Calculated properties

LDA run on CoAlP2S6, nanosheet finished: largest local spin magnetic moment μ_spin = 1.642 μB
PBEsol run on rock-salt LiBr (Fm-3m) finished: lattice parameter along the a axis = 5.410 angstrom, ρ_calc = 3.644 g/cc, nearest-neighbor distance averaged over all atoms = 2.705 angstrom; vs expt.: a = 5.5 Å (rock-salt, powder X-ray diffraction), density 3464 kg/m³ (298 K)
PET-OMat-S (machine-learned potential) run on Pb2BaP2 (P-3m1) (remark: without LO-TO splitting) finished: ω_max(Γ) = 274 cm⁻¹
LDA+U run on Cr2ZnO4 (I4_1/amd), +2.25% biaxial strain in the (001) plane finished: total magnetic moment per atom = 0.00 Bohr magnetons per atom
PBE+SOC run on YCl, sheet, +1.2% biaxial strain in its plane finished: mean density of states in a window of roughly ±0.2 eV centred on EF = 1.682 states/eV per atom
GFN1-xTB (tight binding) run on AlGa3InP5 (R3m), +1.5% biaxial strain in the (0001) plane finished: strain energy = 4.503 meV per atom, mean in-plane normal stress in the tension-positive convention = 2.064 GPa
optB88-vdW run on ZrSSe (P-3m1), at 2 GPa (remark: doubtful: so small a gap may close between the k-points) finished: calculated energy band gap = 0.09 eV; vs expt.: ZrSSe (P-3m1): band gap 1.46 eV (single crystal, n-type, approximate)
PET-OMat-S (machine-learned potential) run on Ni8CoFe2Mn (P4/mmm) finished: C44 = 132.4 GPa
PET-OMAD-S (machine-learned potential) run on Pd2Pt2GeSi3 (Pm), +1% biaxial strain in the (001) plane finished: strain energy = 1.970 meV per atom, mean in-plane normal stress in the tension-positive convention = 2.143 GPa
PBE run on hexagonal Y2O3 (P-3m1), +1% biaxial strain in the (0001) plane, other dimensions held finished: harmonic mean of the directional hole effective masses = 0.929 m_e, strain energy = 3.148 meV per atom, mean in-plane normal stress in the tension-positive convention = 3.585 GPa
MACE-MPA-0 (machine-learned potential) run on Re2RuPtSi2 (Pmn21), +1.6% biaxial strain in the (010) plane finished: strain energy = 3.840 meV per atom, mean in-plane normal stress in the tension-positive convention = 2.639 GPa
HSE06@PBE run on Mo4Te3S5 (Cm), -1.5% biaxial strain in the (100) plane, other dimensions held finished: calculated lowest direct band-gap energy E_dir = 1.338 eV
PBEsol run on Hf2ZnO5 (Cmcm) (remark: doubtful) finished: harmonic mean of the directional hole effective masses = 2.709 m_e
HSE06@PBE run on Al4GaInN6 (P3m1), +1.5% biaxial strain in the (0001) plane finished: calculated energy band gap = 2.69 eV
PBE run on MoWN2 (C2/c) (remark: doubtful: the cells may differ in a second way, such as a distortion that only some of them made, so their differences needn't come from the stated change) finished: E_form = -0.31 eV/atom
PBEsol run on ZnSrNF (P4/nmm) finished: mean atomic volume = 13.9 Å³ per atom